First-principles data

Q: What does r2SCAN ΔSCF give for substitutional silver on the gallium site in indium gallium zinc oxide (InGaZnO4) (#10) (Ga and Zn ordered in rows, charge -2, atom: Zn with 5 O at 1.98 to 2.06 Å, 3.1 Å from the defect) (remark: such values missed their lab check, which had only other elements)?
A: The ΔE_B(Zn 2p) relative to the perfect crystal is -1.00 eV, the Zn 2p initial-state CLS vs. defect-free bulk is -0.99 eV and the final-state contribution to the Zn 2p core-level shift relative to the perfect crystal is -0.01 eV.